We ran r²SCAN+rVV10 on the band of the symmetric C-H stretch of CH3 bonded to O (3 modes per cell) at the reacting site after the step Hf-O-H* + Ti(OMe)4 → Hf-O-Ti(OMe)3* + MeOH (earlier: HfCl4 binds at O-H and loses Cl as HCl, then H2O replaces the grafted group's Cl with OH, releasing HCl (three times)) on hydroxylated α-cristobalite SiO2(101) (single silanols, 4.9 OH/nm²) (cell area 1.6 nm²) (remark: the product may have lower forms) and found that its mean bond distance of the stretching bonds is 1.094 angstrom and its Cartesian IFC between the bonded atoms in the bond direction is 29.5 eV/Å².